Calculated properties

[ωB97M-V/SMD//B3LYP-D4 with no outer waters] [Hf(HPO4)(OH)(H2O)4]⁺ dissolved in water, pentagonal bipyramidal, singlet, ligand bound by 2 phosphoryl O, protonated at phosphoryl O; ligand, in any protonation state: phosphate: minimum Wiberg bond index between Hf and the ligand's phosphoryl O = 0.54, max Hf–O(phosphoryl, ligand) WBI = 0.55, Hf–OH Wiberg bond index = 1.05, lowest Wiberg index between hafnium and an aqua ligand = 0.34, WBI_max(Hf–OH₂) = 0.39